Calculated properties

DFT (r2SCAN) run on orthorhombic In2AlN3 (No. 36) finished: ΔE_f = -0.6 eV per atom
hybrid DFT (HSE06) run on tetragonal Cd2OTe (No. 122) finished: ΔE_f = -0.7 eV per atom